Simulation summary

At the r²SCAN molecular dynamics level, the recoil ejection of Ru from the surface of bare Ru(10-10) surface (Ru given 8.884 eV along the outward surface normal, 10 Ru-Ru bonds to the rest of the surface, Δz = 0.68 Å below the highest atom, 0.92 nm² cell, 0 K, single run) shows an E_⊥(Ru) at t = 14.19 fs of 7.85 eV, an E_⊥(Ru) at t = 26.07 fs of 7.17 eV, an E_⊥(Ru) at t = 40.78 fs of 6.88 eV, an E_⊥(Ru) at t = 53.41 fs of 6.20 eV, an E_⊥(Ru) at t = 69.92 fs of 4.73 eV and an E_⊥(Ru) at t = 89.43 fs of 3.13 eV.